DFT results

With r2SCAN+rVV10, we obtain for the band of the antisymmetric Ir-O stretch of O bonded to three Ir (8 modes per cell) on Ir(111), with a quarter layer of O in fcc hollows (2×2) (1.0 nm² surface cell) (remark: not checked against measurements) a per-cell infrared absorption intensity for light polarized normal to the surface of 0.0 km/mol.